Calculated properties

[DFT (PBEsol)] tetragonal yttrium orthotantalate [I41/amd]: calculated E_gap = 4.4 eV [measured: YTaO4 (phase not stated): optical gap = 5.1 eV (absorbance spectrum)]
[MS0] Ba2SeTe [R3m]: calculated E_gap = 2.4 eV